{"compound": "Cl-Si(100) surface (2×1, 1 Cl on each dimer atom)", "system": "etch step (*Si)2SiCl2 + HF(g) → (*Si)SiCl2F + *SiH (HF breaking the Si-Si back bond; once the site has reacted with 1 Cl2), simulation cell of 1.18 nm²", "method": "HSE06-D3(BJ)//r2SCAN+rVV10 with a ωB97M-V cluster correction", "remark": "not checked against measurements; includes the strain of a crowded layer", "adsorption energy ΔE_ads of the unreacted species (more negative = more strongly bound) [eV]": -0.15, "energy change on forming the product from the separated reactants [eV]": -1.87}